isolated Pd atom adsorbed on diamond(111) capped by a full monolayer of H, one per top C atom by HSE06//r²SCAN+rVV10 (remark: the same calculation in r2SCAN+rVV10 missed its lab check on barriers) => lowest hopping diffusion barrier 0.033 eV
single W adatom on bare CoSi2(111), ending in a Si-Co-Si trilayer by r²SCAN+rVV10 (remark: this method missed its lab check on barriers) => lowest hopping diffusion barrier 2.979 eV
single Sb adatom on clean RuAl(110) by r²SCAN+rVV10 (remark: this method missed its lab check on barriers; the program warned about an electronic state; the slab's magnetism may be an artefact) => lowest hopping diffusion barrier 0.729 eV
a single N adatom on Mo(100) by PBEsol (remark: the same calculation in r2SCAN+rVV10 missed its lab check on barriers; probably depends on the cell's size) => lowest hopping diffusion barrier 1.202 eV